alpha-Pt2Si by r2SCAN => majority-minus-minority spin polarisation of the current 0.0 %, smallest principal plasma frequency 6.21 eV, max. eigenvalue of the ω_p tensor 9.22 eV, bulk resistivity times mean free path, ρ_0λ 10.9 10⁻¹⁶ Ω m², (ρλ)_min (best transport axis) 6.4 10⁻¹⁶ Ω m², resistivity scaling figure of merit ρ_0 × λ (worst axis) 16.9 10⁻¹⁶ Ω m²
Nb4FeSi [P4/mcc, #124] by PBE => majority-minus-minority spin polarisation of the current 0.0 %